Calculated properties

1. Ge1 Mo1 O2 [R-3m, no. 166], uniaxially strained by -2% along [11-20]: rMS-RPBEl (remark: doubtful) electronic DOS in a window of about ±0.2 eV centered on the Fermi energy 0.332 states/eV per atom
2. Mo1 Se4 V1 [P-6m2, no. 187]: LDA electronic DOS in a window of about ±0.2 eV centered on the Fermi energy 0.512 states/eV per atom, spin polarisation near the Fermi level -9.69 %, maximum local spin moment 0.311 μ_B
3. Ni1 Ta1 Zn1 [P63/mmc, no. 194]: r²SCAN electronic DOS in a window of about ±0.2 eV centered on the Fermi energy 0.519 states/eV per atom, direction-averaged Drude plasma frequency 4.307 eV, free-carrier plasma energy in the ab plane 3.274 eV, c-axis Drude plasma frequency 5.849 eV, orientationally averaged ρλ figure of merit 12.50 10⁻¹⁶ Ω m², (ρλ)_ab 18.07 10⁻¹⁶ Ω m²
4. Pt2 S1 Se5 Zr1 [P3m1, no. 156]: LDA electronic DOS in a window of about ±0.2 eV centered on the Fermi energy 0.102 states/eV per atom
5. Al4 Ir5 Zn1 [P4/mmm, no. 123]: LAK electronic DOS in a window of about ±0.2 eV centered on the Fermi energy 0.112 states/eV per atom
6. MgAuPtAl [F-43m]: rVV10 electronic DOS in a window of about ±0.2 eV centered on the Fermi energy 0.294 states/eV per atom, average Fermi velocity 11.38 10⁵ m/s
7. ordered HgSe0.5Te0.5 [R3m, no. 160]: LDA electronic DOS in a window of about ±0.2 eV centered on the Fermi energy 0.462 states/eV per atom, average Fermi velocity 5.338 10⁵ m/s
8. Nb1 S6 Sn2 [R-3, no. 148]: r²SCAN+D3(BJ) electronic DOS in a window of about ±0.2 eV centered on the Fermi energy 0.253 states/eV per atom